DFT results

compound & symmetry & case & functional & remark & result \\
\hline
one C atom in Nb(110) (substitutional site, top surface layer) & - & C relaxes off the site & rev-vdW-DF2 & this method missed its lab check on pure metals & substitutional defect formation energy (μ_C from gaseous CH$_{4}$ minus 2 H$_{2}$, μ_Nb from bulk solid Nb) 1.45 eV; energy of segregation from the corresponding site 4.6 Å deep to this site (negative if favorable) -1.50 eV \\
amorphous InGaZnO4 of low density (5.53 g/cm³) & - & O atom (bonded to 2 Ga and 1 Zn; 3.00 Å from the defect) at an O vacancy (charge +2; the missing O was bonded to 2 Ga and 3 Zn; nearest metals Zn at 2.1 Å, Ga at 2.2 Å, Zn at 2.4 Å, Zn at 2.4 Å and Ga at 2.8 Å) & HSE06 on r2SCAN geometries & such values missed their lab check; a learned potential made the glass; includes a lasting rearrangement of the glass & electric quadrupole coupling constant C_Q of the O-17 nucleus 4.94 MHz \\
zinc-blende aluminium phosphide & - & Ti incorporated on the Al sublattice, charge +1, no free-carrier scattering, 1e20 defects/cm³, 300 K, relaxation-time approximation & PBEsol (partly with r2SCAN force constants) + T-matrix and Boltzmann transport & the same calculation in r2SCAN missed its lab check on dopants that give free carriers; the defect's scattering is probably a little low & ν at 50% cumulative κ$_{L}$ 2.1 THz; mean free path below which phonons carry 50% of the heat 260 nm \\
isolated Cd⁰–Lu⁰ atom pair & - & lowest electronic state found, relative to the separate atoms & scalar-relativistic MP2 & not checked against measurements & interaction energy at a separation of 2.6 Å 0.205 eV; interaction energy at a separation of 2.8 Å -0.083 eV \\
isolated Al adatom at the A step of stepped Cu(111) (square microfacet) & - & - & transition-state theory on r2SCAN+rVV10 & this method missed its lab check on barriers; the prefactor is assumed, and may be tenfold off; only a scale, as the barrier is under 3 kT & exchange rate per path for step descent at 400 °C 2.1e+11 s⁻¹ \\
the gas-phase dissociative electron attachment e⁻ + Mo(allyl)(CO)2 → Mo(allyl)(CO)⁻ + CO & - & - & r2SCAN-D4//ωB97X-D3(BJ) & not checked against measurements; a ground state's spin is unsure & thermochemical threshold at 0 K 1.03 eV \\
iridium(III) iodide & Fddd, No. 70 & - & optB88-vdW//rev-vdW-DF2 & not checked against measurements & enthalpy of formation (from solid Ir and I₂ gas) -0.48 eV atom⁻¹ \\
benzene adsorbed on α-quartz SiO2(0001) with 9.7 geminal silanols per nm² & - & coverage 0.70 per nm², intact & r2SCAN+rVV10 & - & surface preparation energy (distortion to the adsorption geometry) 0.02 eV; ΔE$_{def}$ of the adsorbate 0.00 eV; interaction term of the adsorption energy, with adsorbate and surface in their deformed geometries -0.38 eV; nonlocal dispersion contribution to the adsorption energy -0.23 eV \\
amorphous 5:1:3 indium-gallium-zinc oxide & - & In atom (bonded to 6 O; 3.25 Å from the defect) at an O vacancy (charge +2; the missing O was bonded to 2 In and 1 Zn; nearest metals Zn at 2.2 Å, In at 2.3 Å, In at 2.7 Å, Zn at 3.2 Å and In at 3.3 Å) & r²SCAN & such values missed their lab check, which had only other elements; a learned potential made the glass & QCC C_Q for In-115 88 MHz; EFG asymmetry parameter η 0.75 \\
Si0.5Ge0.5(100)-(2×1), with one F on each dimer atom & - & etch step F2(g) → F (on a further Ge) + F (on a further Si), with the surface's Ge-Si parted (the first reaction of F2 near the Si-Ge back bond of (*Ge)SiF3; once the site has reacted with 2 F2), at a site where one Ge atom starts bonded to Si at 2.36, Ge at 2.43, Ge at 2.44, Ge at 2.45 Å, 1.22 nm² cell & transition-state theory on HSE06-D3(BJ)//r2SCAN+rVV10 & r2SCAN+rVV10 missed its lab check on barriers; another bond may react more easily; one random arrangement of the alloy; the saddle may be that of another motion & log10 of the reaction rate per free site (s⁻¹) from the gas at 1 Torr and 25 °C 1.5; log10 of the reaction rate per free site (s⁻¹) from the gas at 1 Torr and 250 °C 2.3; log10 of the reaction rate per free site (s⁻¹) from the gas at 1 Torr and 600 °C 2.9 \\
ML BN atop polar ML CuBiP$_{2}$Se$_{6}$ & - & √7×√7 on 1×1 cells, rotated by 19°, the polar layer strained to fit, the polar layer's dipole away from BN, which lies on its side without the Cu & HSE06 on r2SCAN+rVV10 geometries & not checked against measurements & valence band maximum relative to the vacuum above (at 0.50 of the way from Γ to M in the supercell's folded zone) -6.207 eV; contribution of layer 1 from the bottom to the valence band maximum 99 %; contribution of layer 2 from the bottom to the valence band maximum 1 %; E$_{CBM}$ − E$_{vac}$ (top-side vacuum, Γ of the supercell BZ) -4.014 eV; proportion of the conduction-band-edge state localised in layer 1 from the bottom 100 %; proportion of the conduction-band-edge state localised in layer 2 from the bottom 0.00 % \\
cyclic surface species [CCCHCHCHCH] on the Al termination of RuAl(100) & - & - & rev-vdW-DF2 & - & shortest C–Al bond length between adsorbate and surface 2.00 Å; length of the longest C-C bond within the adsorbed species 1.43 Å \\
a perfect crystal of C11b WSi2 & - & pulled normal to (101) at 0 K with the lateral lattice held and no shear, in its smallest cell, which allows no slip, tension positive & PBEsol & - & normal stress σ$_{n}$ (ε = 18%) 42.4 GPa; normal stress σ$_{n}$ (ε = 21%) 43.5 GPa; normal stress σ$_{n}$ (ε = 24%) 43.6 GPa; normal stress σ$_{n}$ (ε = 24.75%) 43.5 GPa; normal stress σ$_{n}$ (ε = 25.5%) 43.3 GPa; normal stress σ$_{n}$ (ε = 27%) 42.7 GPa \\
β-gallium(III) oxide & - & Pt incorporated on the Ga sublattice, in its lowest form at each charge & HSE06 & not checked against measurements & formation energy change ΔE$_{form}$ at the VBM for defect charge -1 and a -1.5% hydrostatic change in cell volume 157 meV; formation energy change ΔE$_{form}$ at the VBM for defect charge -1 and a +1.5% hydrostatic change in cell volume -154 meV; change in defect formation energy at -2% biaxial strain in the (001) plane for charge state -1, with the Fermi level at the VBM 290 meV; change in defect formation energy at +2% biaxial strain in the (001) plane for charge state -1, with the Fermi level at the VBM -448 meV; ΔE$_{f}$ (q = -1, E$_{F}$ = E$_{VBM}$) at -1% strain under uniaxial stress along [100] -8 meV; ΔE$_{f}$ (q = -1, E$_{F}$ = E$_{VBM}$) at +1% strain under uniaxial stress along [100] 4 meV \\
wurtzite GaN with Be on 6.25% of the cation sites and compensating vacancies on 2.08% of the N sites & - & stress-free, one quasi-random Ga45Be3N47 cell, uniform polarization reversal through the layered hexagonal structure & r2SCAN+rVV10 & - & mean displacement of the anion sublattice relative to the cation sublattice 1.272 Å; effective charge of an anion over its travel -2.98 e \\
aqueous conversion of HSO3⁻ (singlet, protonated at O) to HSO3⁻ (singlet, protonated at S) & - & ligand, in any protonation state: sulfite & ωB97M-V/SMD//B3LYP-D4 with 12 explicit outer waters and a learned potential's vibrations & not checked against measurements; unsure by about 10 kJ/mol & ΔG°(25 °C) 15.0 kJ mol⁻¹ \\
isolated Ni⁰–Lu⁰ atom pair & - & lowest electronic state found, relative to the separate atoms & scalar-relativistic PBE0 & not checked against measurements & interaction energy at a separation of 0.7 Å 686.2 eV; interaction energy at a separation of 0.8 Å 378.9 eV; interaction energy at a separation of 0.9 Å 216.7 eV; interaction energy at a separation of 1 Å 127.5 eV; interaction energy at a separation of 1.1 Å 75.83 eV; interaction energy at a separation of 1.2 Å 44.79 eV \\
an isolated pair of neutral S and Rb atoms & - & lowest electronic state found, spin-unrestricted & scalar-relativistic r2SCAN & - & ⟨S²⟩ at 0.2 Å 0.75; ⟨S²⟩ at 0.25 Å 0.75; ⟨S²⟩ at 0.3 Å 0.75; ⟨S²⟩ at 0.35 Å 0.75; ⟨S²⟩ at 0.4 Å 0.75; ⟨S²⟩ at 0.45 Å 0.75 \\
LiAg$_{2}$Al & Fm$\bar{3}$m, No. 225 & (110) top surface, current along [1-10], single crystal with fully diffuse surfaces & r2SCAN + a Boltzmann size-effect model & not checked against measurements; its bulk resistivity comes from a calculation that missed its lab check & thin-film resistivity at 295 K and 5 nm thickness 11.0 μΩ cm; thin-film resistivity at 295 K and 10 nm thickness 8.21 μΩ cm; thin-film resistivity at 295 K and 20 nm thickness 6.52 μΩ cm \\
reaction 3 MoO2Br2(g) + 10 SiCl4(g) + 20 H2(g) → Mo3Si(s) + 3 SiBr2(g) + 6 SiO(g) + 40 HCl(g) & - & - & optB88-vdW//rev-vdW-DF2 & this method missed its lab check, putting depositions too far uphill & ZPE-uncorrected reaction energy (electronic energies only) 40.86 eV; thermodynamic driving force as ΔG of reaction at 200 °C, each gas at 1 bar 27.82 eV; thermodynamic driving force as ΔG of reaction at 300 °C, each gas at 1 bar 25.15 eV; thermodynamic driving force as ΔG of reaction at 400 °C, each gas at 1 bar 22.52 eV \\
Ni(111) with adsorbed O$_{2}$ and no other surface species or termination layer & - & coverage 1.20 per nm², intact & vdW-DF2 & the same calculation in r2SCAN+rVV10 missed its lab check; at best metastable, as a reacted form is lower in r2SCAN+rVV10 & binding energy to the surface (negative if bound) -1.57 eV \\
isolated Rb⁰–Hf⁰ atom pair & - & lowest electronic state found, the interaction energy over the bare nuclei's repulsion & scalar-relativistic r2SCAN & not checked against measurements & Coulomb screening function at an internuclear distance of 0.8 Å 0.0115; Coulomb screening function at an internuclear distance of 0.9 Å 0.00811; Coulomb screening function at an internuclear distance of 1 Å 0.00577 \\
a stack of MoSe2, MoSe2 and WSe2 (bottom to top) in AbA CaC AcA stacking & - & sites lettered from the bottom, anions in capitals, strained to a common lattice & optB86b-vdW & not checked against measurements & vacuum-aligned VBM (upper-side vacuum) -5.169 eV; conduction-band minimum (CBM) measured from the upper-surface vacuum level -4.105 eV \\
Lu vacancy on Al/Lu-terminated C15 Al2Lu(110) & - & ideal cut, lowest-energy termination & PBEsol + transition-state theory with r2SCAN vibrations & the same calculation in r2SCAN missed its lab check on pure metals' adatoms; this ideal face wouldn't be stable in equilibrium & lg D$_{defect}$ (D in cm²/s, 300 °C, along [$\bar{1}$10]) -10.5; common logarithm of the surface mass-transport product δD (cm³/s) for diffusion along [$\bar{1}$10] in stoichiometric material at 100 °C -29.8; common logarithm of the surface mass-transport product δD (cm³/s) for diffusion along [$\bar{1}$10] in stoichiometric material at 300 °C -22.7; common logarithm of the surface mass-transport product δD (cm³/s) for diffusion along [$\bar{1}$10] in stoichiometric material at 400 °C -20.8 \\